Q: What does r2SCAN+rVV10//rev-vdW-DF2 give for the decomposition of HCOOH* to CHOH* + O* on the (10-15) surface of ruthenium precovered with ethylbenzene at 1.8 molecules per square nanometer (1.69 nm² cell, PhEt: ethylbenzene) (remark: not checked against measurements; an adsorbed state may be short-lived)?
A: The reaction energy E_rxn, non-interacting separate adsorbates is -0.72 eV.

Q: What does r2SCAN+rVV10 give for the band of the O-H stretch of OH bonded to Zr (the 3rd highest in wavenumber of 3 such; one mode per cell) at the reacting site before the step Zr-O-H* + HfCl4 → Zr-O-HfCl3* + HCl (earlier: ZrCl4 binds at O-H and loses Cl as HCl, then H2O replaces the grafted group's Cl with OH, releasing HCl (three times)) on α-cristobalite SiO2(101) with 4.9 single silanols per nm² (1.6 nm² cell) (remark: such values missed their lab check in r2SCAN+rVV10)?
A: The harmonic vibrational frequency is 3801 cm^-1, the ν_anh (Morse estimate) is 3617 cm^-1 and the harmonic frequency with H replaced by D is 2766 cm^-1.